Relaxed structures from a DFT study of Mg on Zn's site at the S core of the 30° Shockley partial in ZnS (F-43m)

They can include metastable forms and reference structures, such as a clean host or a free molecule. Learned potentials proposed many of the starting structures, and made any amorphous part.

The defect in the dipole's cell (MgS288Zn287), relaxed in r2SCAN:
576
Lattice="20.4859 -18.6917 0.9476 19.2474 18.6917 -1.1336 0 0 15.2456" pbc="T T T"
Zn 12.668 9.677 -0.457
Zn 25.904 9.769 -0.524
S 12.69 12.038 -0.458
S 25.897 12.076 -0.485
S 21.557 5.835 -0.361
Zn 17.11 6.582 -0.36
Zn 23.735 6.641 -0.421
S 17.101 8.924 -0.395
S 23.716 8.959 -0.439
Zn 19.301 9.71 -0.391
S 19.311 12.045 -0.372
Zn 14.909 12.798 -0.386
Zn 21.515 12.845 -0.398
Zn 21.614 3.51 -0.276
S 21.54 15.174 -0.33
Zn 17.177 15.937 -0.296
S 24.026 -0.401 -0.075
Zn 12.967 0.337 -0.077
Zn 19.608 0.39 -0.092
Zn 26.152 0.443 -0.104
S 15.393 -3.512 0.149
Zn 17.561 -2.723 0.08
Zn 24.199 -2.74 0.113
S 28.75 -3.445 0.22
S 13.265 -6.64 0.346
Zn 28.737 -5.834 0.31
Zn 11.006 -2.707 0.314
Zn 30.989 -2.779 0.542
Zn 8.858 -5.839 0.558
S 8.836 -3.544 0.648
S 35.438 -3.545 0.63
Zn 4.503 -2.703 0.755
S 31.177 -0.4 0.81
S 37.766 -0.412 0.765
Zn 35.601 0.384 0.806
S 4.538 -0.374 0.893
Zn 2.389 0.417 0.939
Zn 9.089 0.293 1.014
S 35.744 2.712 0.985
Zn 4.831 3.518 1.109
Zn 31.47 3.607 1.115
S 31.448 5.9 1.184
Zn 29.253 0.631 1.319
S 9.323 2.665 1.252
S 29.255 2.875 1.35
Zn 7.121 6.593 1.27
S 11.56 5.762 1.42
Zn 27.023 6.695 1.358
S 27.015 8.995 1.37
Zn 24.81 12.871 1.433
Zn 11.57 3.373 1.473
S 24.856 5.86 1.482
Zn 13.765 6.544 1.497
Zn 20.432 6.609 1.543
S 13.776 8.905 1.456
S 20.414 8.94 1.513
Zn 15.983 9.681 1.507
Zn 22.607 9.74 1.472
S 16.005 12.029 1.52
S 22.609 12.063 1.499
Zn 18.216 12.816 1.538
S 16.119 2.71 1.609
S 22.739 2.72 1.638
Zn 18.302 3.487 1.635
Zn 24.887 3.547 1.558
S 18.243 5.823 1.552
S 18.255 15.155 1.604
Zn 20.469 15.961 1.587
S 14.133 -0.403 1.843
S 20.734 -0.398 1.826
S 27.325 -0.384 1.83
Zn 16.289 0.375 1.799
Zn 22.895 0.396 1.813
S 23.076 -15.939 2.036
S 18.689 -3.504 1.993
S 25.358 -3.489 2.038
Zn 14.25 -2.721 2.041
Zn 20.87 -2.729 1.98
Zn 18.707 -15.171 2.063
S 18.764 -12.841 2.129
S 25.373 -12.826 2.128
Zn 20.974 -12.052 2.105
S 20.989 -9.715 2.119
Zn 23.195 -8.945 2.129
S 16.558 -6.614 2.136
S 23.187 -6.6 2.089
Zn 18.745 -5.831 2.082
Zn 25.392 -5.846 2.13
Zn 27.565 -2.754 2.089
Zn 14.412 -12.033 2.211
S 14.393 -9.726 2.244
S 27.622 -9.734 2.201
Zn 16.587 -8.933 2.161
S 29.849 -6.611 2.234
S 12.103 -3.548 2.203
Zn 29.837 -8.985 2.287
Zn 12.151 -5.839 2.25
Zn 9.973 -8.926 2.394
S 9.956 -6.627 2.446
Zn 32.074 -5.887 2.391
S 32.109 -3.521 2.451
Zn 34.351 -2.773 2.539
S 5.572 -3.506 2.642
Zn 7.784 -2.694 2.578
S 34.48 -0.424 2.702
Zn 32.352 0.429 2.739
Zn 38.866 0.396 2.684
S 1.298 -0.392 2.836
S 7.815 -0.395 2.812
Zn 5.689 0.406 2.786
Zn 34.697 3.526 2.9
S 5.926 2.747 3.015
S 32.481 2.737 3.004
Zn 8.2 3.431 3.14
Zn 30.351 6.686 3.105
S 8.22 5.806 3.181
Zn 28.119 3.644 3.268
S 28.144 5.929 3.252
Zn 10.445 6.542 3.31
S 10.455 8.917 3.258
Zn 25.904 9.77 3.286
S 25.897 12.077 3.327
S 12.765 2.674 3.417
S 14.911 5.806 3.414
Zn 23.734 6.642 3.39
S 17.101 8.923 3.416
S 23.716 8.959 3.372
Zn 12.667 9.675 3.354
Zn 19.301 9.711 3.42
S 12.69 12.036 3.353
S 19.314 12.046 3.439
Zn 14.909 12.797 3.426
Zn 21.519 12.847 3.413
S 26.009 2.748 3.469
Zn 14.953 3.457 3.494
Zn 21.613 3.509 3.535
S 21.557 5.835 3.45
Zn 17.109 6.581 3.45
S 21.549 15.176 3.481
Zn 17.177 15.936 3.517
S 19.442 2.716 3.553
S 10.915 -0.521 3.659
S 17.434 -0.397 3.718
S 24.027 -0.402 3.734
Zn 19.599 0.388 3.712
Zn 26.153 0.443 3.706
Zn 12.983 0.333 3.768
Zn 21.995 -15.164 3.946
S 15.383 -3.51 3.95
S 22.009 -3.501 3.897
Zn 17.553 -2.723 3.887
Zn 24.199 -2.741 3.924
S 19.775 -15.961 3.964
S 22.061 -12.826 4.01
Zn 17.684 -12.05 4.041
Zn 24.281 -12.057 4.034
S 24.303 -9.709 4.04
Zn 19.884 -8.941 4.025
S 19.865 -6.609 3.99
S 26.525 -6.594 4.048
Zn 15.438 -5.826 4.04
Zn 22.06 -5.839 3.987
S 28.749 -3.445 4.032
S 15.48 -12.847 4.105
S 17.685 -9.725 4.062
Zn 26.52 -8.958 4.098
S 13.26 -6.637 4.146
Zn 28.736 -5.834 4.122
Zn 13.287 -8.94 4.156
Zn 11.027 -2.715 4.166
S 11.082 -9.707 4.285
Zn 8.856 -5.832 4.369
S 35.438 -3.546 4.442
Zn 30.988 -2.779 4.353
S 8.84 -3.538 4.457
Zn 4.514 -2.704 4.565
S 31.177 -0.4 4.621
S 37.764 -0.413 4.582
Zn 35.6 0.384 4.621
S 4.574 -0.374 4.69
Zn 2.416 0.412 4.744
Zn 9.149 0.3 4.822
S 35.743 2.713 4.797
Zn 4.837 3.513 4.923
Zn 31.469 3.606 4.927
S 31.447 5.899 4.995
Zn 29.252 0.63 5.13
S 9.33 2.672 5.057
Zn 7.125 6.585 5.081
S 29.254 2.874 5.161
S 11.563 5.763 5.232
Zn 27.023 6.695 5.168
S 27.014 8.995 5.181
Zn 24.813 12.872 5.245
Zn 11.576 3.375 5.285
S 24.856 5.86 5.293
Zn 13.767 6.545 5.309
S 13.777 8.906 5.267
S 20.414 8.941 5.325
Zn 15.984 9.682 5.318
Zn 22.608 9.741 5.283
S 16.008 12.03 5.332
S 22.611 12.064 5.31
Zn 18.218 12.817 5.349
S 16.122 2.711 5.419
S 22.739 2.72 5.449
Zn 18.304 3.489 5.446
Zn 24.887 3.547 5.369
S 18.244 5.825 5.363
Zn 20.433 6.611 5.354
S 18.261 15.156 5.415
Zn 20.477 15.963 5.397
S 20.734 -0.398 5.63
S 27.324 -0.384 5.641
Zn 16.312 0.377 5.616
Zn 22.895 0.397 5.621
S 14.166 -0.409 5.669
S 23.082 -15.942 5.847
S 18.688 -3.504 5.798
S 25.357 -3.489 5.85
Zn 20.868 -2.729 5.788
Zn 18.707 -15.171 5.877
S 18.763 -12.84 5.942
S 25.376 -12.829 5.94
Zn 20.973 -12.052 5.919
S 20.987 -9.715 5.932
Zn 23.194 -8.945 5.942
S 16.557 -6.615 5.942
S 23.186 -6.6 5.901
Zn 18.744 -5.831 5.891
Zn 25.391 -5.846 5.942
Zn 27.564 -2.754 5.9
Zn 14.259 -2.726 5.857
Zn 14.412 -12.036 6.02
S 14.392 -9.729 6.049
S 27.623 -9.74 6.012
Zn 16.586 -8.934 5.97
S 29.848 -6.613 6.045
S 12.122 -3.573 6.033
Zn 29.837 -8.988 6.099
Zn 12.158 -5.86 6.066
Zn 9.972 -8.927 6.205
Zn 32.073 -5.888 6.202
S 9.956 -6.628 6.255
S 32.109 -3.522 6.262
Zn 34.35 -2.774 6.35
Zn 7.793 -2.688 6.387
S 5.579 -3.506 6.455
S 34.477 -0.424 6.514
Zn 38.879 0.394 6.494
S 1.316 -0.39 6.643
S 7.839 -0.39 6.602
Zn 5.712 0.402 6.596
Zn 32.35 0.429 6.551
Zn 34.696 3.527 6.712
S 5.935 2.745 6.828
S 32.48 2.737 6.816
Zn 30.35 6.684 6.916
Zn 8.21 3.423 6.953
S 8.224 5.801 6.994
Zn 28.118 3.643 7.079
S 28.143 5.928 7.063
Zn 10.448 6.54 7.123
S 10.455 8.916 7.07
Zn 25.904 9.771 7.098
S 25.899 12.077 7.139
S 12.77 2.669 7.228
S 14.913 5.806 7.226
Zn 23.736 6.643 7.201
S 17.102 8.924 7.227
S 23.716 8.96 7.183
Zn 12.667 9.675 7.166
Zn 19.303 9.712 7.232
S 12.69 12.036 7.164
Zn 14.909 12.797 7.237
Zn 21.521 12.848 7.224
S 26.009 2.747 7.28
Zn 14.957 3.455 7.305
Zn 21.617 3.512 7.346
S 21.558 5.837 7.261
Zn 17.11 6.582 7.262
S 19.316 12.047 7.251
S 21.554 15.177 7.292
Zn 17.178 15.937 7.325
S 19.447 2.719 7.364
S 10.927 -0.53 7.472
S 17.461 -0.398 7.527
S 24.024 -0.401 7.545
Zn 19.619 0.391 7.523
Zn 26.151 0.443 7.518
Zn 12.993 0.325 7.577
S 22.006 -3.499 7.708
Zn 17.563 -2.724 7.698
Zn 24.197 -2.74 7.735
S 19.78 -15.962 7.775
Zn 22.001 -15.167 7.758
S 22.063 -12.828 7.821
Zn 24.284 -12.06 7.845
Zn 19.882 -8.939 7.837
S 19.862 -6.606 7.801
Zn 22.057 -5.838 7.799
S 15.397 -3.518 7.761
S 28.748 -3.446 7.844
S 15.478 -12.845 7.918
Zn 17.683 -12.048 7.853
S 17.682 -9.723 7.873
S 24.304 -9.711 7.852
Zn 26.521 -8.961 7.909
S 26.525 -6.596 7.859
Zn 15.443 -5.833 7.851
Zn 28.736 -5.835 7.933
Zn 13.291 -8.957 7.966
S 13.27 -6.657 7.956
Zn 11.036 -2.723 7.98
S 11.081 -9.709 8.096
Zn 8.859 -5.831 8.179
Zn 30.988 -2.779 8.165
S 8.844 -3.539 8.269
S 35.439 -3.546 8.252
Zn 4.521 -2.702 8.376
S 31.175 -0.4 8.433
S 37.766 -0.412 8.388
Zn 35.602 0.385 8.429
S 4.594 -0.373 8.503
Zn 2.433 0.41 8.555
S 35.744 2.714 8.608
Zn 9.177 0.281 8.667
Zn 4.846 3.509 8.737
Zn 31.468 3.606 8.738
S 31.447 5.899 8.807
Zn 29.251 0.63 8.941
S 9.339 2.664 8.872
Zn 7.128 6.582 8.893
S 29.254 2.874 8.973
S 11.566 5.76 9.044
Zn 27.023 6.694 8.98
S 27.014 8.994 8.993
Zn 11.583 3.368 9.099
S 24.856 5.86 9.104
Zn 13.768 6.545 9.12
S 13.777 8.906 9.078
S 20.416 8.943 9.136
Zn 15.984 9.682 9.129
Zn 22.61 9.743 9.095
S 16.007 12.03 9.143
S 22.612 12.065 9.123
Zn 24.814 12.874 9.057
S 16.13 2.714 9.229
Zn 24.888 3.548 9.181
S 18.248 5.828 9.173
Zn 20.436 6.613 9.165
Zn 18.217 12.817 9.159
S 18.258 15.156 9.225
Zn 20.473 15.962 9.205
S 22.74 2.721 9.261
Zn 18.31 3.493 9.257
S 20.736 -0.396 9.448
Zn 16.345 0.382 9.419
Zn 22.897 0.397 9.436
S 14.21 -0.415 9.458
S 27.323 -0.384 9.452
S 18.689 -3.502 9.615
Zn 20.87 -2.727 9.602
S 23.089 -15.943 9.659
Zn 18.708 -15.171 9.686
Zn 20.973 -12.051 9.728
S 20.986 -9.714 9.742
S 23.185 -6.599 9.711
Zn 18.744 -5.83 9.705
S 25.356 -3.489 9.66
Zn 27.563 -2.754 9.711
Zn 14.27 -2.73 9.663
S 18.763 -12.84 9.752
S 25.379 -12.832 9.752
Zn 14.412 -12.036 9.835
S 27.624 -9.741 9.823
Zn 16.585 -8.933 9.784
Zn 23.194 -8.944 9.752
S 16.557 -6.614 9.758
Zn 25.39 -5.846 9.752
S 12.143 -3.606 9.828
S 14.392 -9.729 9.868
Zn 29.837 -8.987 9.909
S 29.848 -6.612 9.856
Zn 12.165 -5.887 9.871
Zn 9.97 -8.927 10.017
Zn 32.073 -5.887 10.013
S 9.955 -6.628 10.069
S 32.109 -3.522 10.073
Zn 34.351 -2.773 10.16
Zn 7.796 -2.685 10.196
S 5.582 -3.505 10.269
S 34.479 -0.424 10.323
Zn 38.876 0.395 10.3
S 1.311 -0.391 10.444
Zn 5.748 0.392 10.412
Zn 32.351 0.429 10.361
S 7.873 -0.4 10.452
Zn 34.697 3.527 10.523
S 5.944 2.74 10.642
S 32.481 2.737 10.627
Zn 30.351 6.684 10.728
Zn 8.221 3.413 10.77
S 8.227 5.798 10.805
Zn 28.118 3.644 10.891
S 28.144 5.928 10.874
Zn 10.448 6.545 10.929
S 10.456 8.92 10.88
Zn 25.906 9.772 10.909
S 12.78 2.667 11.042
S 14.917 5.809 11.036
Zn 23.736 6.643 11.013
S 17.103 8.925 11.038
S 23.718 8.961 10.995
Zn 12.668 9.677 10.976
Zn 19.303 9.712 11.043
S 12.69 12.038 10.975
S 25.902 12.079 10.95
Zn 14.909 12.798 11.048
Zn 21.518 12.847 11.034
S 26.009 2.748 11.092
Zn 14.961 3.459 11.113
S 21.559 5.837 11.073
Zn 17.113 6.584 11.072
S 19.313 12.047 11.062
S 21.545 15.176 11.102
Zn 17.178 15.937 11.136
S 11.017 -0.565 11.19
S 19.447 2.719 11.177
Zn 21.617 3.511 11.158
Zn 19.614 0.391 11.341
Zn 26.152 0.443 11.33
S 17.453 -0.394 11.353
S 24.026 -0.401 11.359
Zn 13.053 0.314 11.359
S 22.007 -3.499 11.521
Zn 17.563 -2.721 11.513
Zn 24.199 -2.74 11.547
S 19.779 -15.961 11.585
Zn 22 -15.167 11.565
S 22.063 -12.827 11.63
Zn 19.883 -8.939 11.648
S 19.863 -6.607 11.614
Zn 22.058 -5.838 11.61
S 15.395 -3.513 11.58
S 15.479 -12.846 11.73
Zn 24.283 -12.058 11.653
Zn 17.683 -12.049 11.664
S 17.683 -9.723 11.686
S 24.304 -9.709 11.661
Zn 26.521 -8.959 11.718
S 26.525 -6.595 11.67
Zn 15.442 -5.829 11.667
Zn 28.736 -5.834 11.744
S 28.749 -3.445 11.654
Zn 13.29 -8.95 11.784
S 13.267 -6.648 11.781
Zn 11.066 -2.741 11.753
S 11.082 -9.708 11.907
Zn 8.861 -5.821 11.993
Zn 30.988 -2.779 11.976
S 8.851 -3.525 12.09
S 35.438 -3.545 12.063
Zn 4.509 -2.703 12.182
S 31.177 -0.4 12.244
S 37.766 -0.412 12.197
Zn 35.602 0.384 12.24
S 4.573 -0.373 12.299
Zn 2.416 0.412 12.357
S 35.744 2.713 12.419
Zn 4.839 3.514 12.538
Zn 31.469 3.607 12.55
S 31.448 5.899 12.618
Mg 9.361 0.212 12.678
S 9.358 2.707 12.707
Zn 7.126 6.587 12.697
Zn 29.253 0.63 12.753
S 29.254 2.875 12.784
Zn 27.023 6.695 12.792
S 27.015 8.996 12.804
Zn 11.595 3.405 12.902
S 11.574 5.784 12.853
S 24.856 5.861 12.916
Zn 13.777 6.556 12.93
S 13.78 8.914 12.89
S 20.413 8.939 12.948
Zn 15.987 9.686 12.941
Zn 22.606 9.736 12.906
S 22.603 12.058 12.933
Zn 24.804 12.859 12.866
S 16.125 2.713 13.043
Zn 24.887 3.548 12.993
S 18.245 5.825 12.986
Zn 20.433 6.61 12.977
S 16.007 12.032 12.954
Zn 18.218 12.818 12.971
S 18.257 15.157 13.037
Zn 20.471 15.964 13.018
S 22.739 2.721 13.073
Zn 18.306 3.49 13.069
Zn 16.323 0.382 13.246
Zn 22.896 0.397 13.248
S 14.177 -0.409 13.299
S 20.735 -0.396 13.263
S 27.324 -0.384 13.264
S 18.69 -3.502 13.428
Zn 20.871 -2.728 13.415
S 23.084 -15.942 13.468
Zn 18.708 -15.171 13.496
Zn 20.973 -12.051 13.538
S 23.187 -6.599 13.523
Zn 18.745 -5.83 13.517
S 25.358 -3.489 13.472
Zn 27.565 -2.754 13.523
Zn 14.271 -2.726 13.482
S 18.763 -12.84 13.563
S 25.377 -12.828 13.56
Zn 14.412 -12.034 13.647
S 20.988 -9.714 13.553
S 27.623 -9.738 13.632
Zn 16.587 -8.932 13.596
Zn 23.195 -8.944 13.563
S 16.557 -6.613 13.571
Zn 25.391 -5.846 13.564
S 14.393 -9.727 13.682
Zn 29.838 -8.986 13.72
S 29.849 -6.611 13.667
Zn 12.159 -5.859 13.693
S 12.128 -3.569 13.655
Zn 9.973 -8.926 13.827
Zn 32.074 -5.887 13.824
S 9.957 -6.626 13.878
S 32.109 -3.521 13.884
Zn 34.351 -2.773 13.972
Zn 7.752 -2.72 14.024
S 5.55 -3.521 14.078
S 34.479 -0.424 14.135
Zn 38.872 0.395 14.112
Zn 5.633 0.419 14.234
Zn 32.351 0.429 14.173
S 1.308 -0.389 14.257
S 7.719 -0.433 14.329
Zn 34.697 3.527 14.335
S 32.481 2.738 14.438
S 5.927 2.752 14.452
Zn 30.351 6.686 14.539
Zn 8.206 3.445 14.581
S 8.22 5.816 14.619
Zn 28.118 3.645 14.702
S 28.144 5.929 14.686
Zn 10.447 6.546 14.743
S 10.455 8.921 14.693
S 14.913 5.807 14.849
S 12.768 2.68 14.852
S 26.009 2.748 14.904
Zn 14.958 3.458 14.929
S 10.861 -0.486 15.023
S 19.444 2.717 14.989
S 17.446 -0.397 15.167
S 22.008 -3.5 15.332
S 19.777 -15.961 15.396
Zn 21.997 -15.165 15.376
S 22.063 -12.826 15.441
S 19.864 -6.608 15.425
Zn 22.06 -5.839 15.422
S 15.479 -12.846 15.542
Zn 24.283 -12.058 15.464
Zn 17.684 -12.049 15.475
S 17.684 -9.723 15.497
S 24.304 -9.709 15.472
Zn 26.521 -8.958 15.529
Zn 19.884 -8.94 15.46
S 26.526 -6.594 15.481
Zn 15.442 -5.828 15.479
Zn 13.288 -8.943 15.595
S 11.082 -9.706 15.719
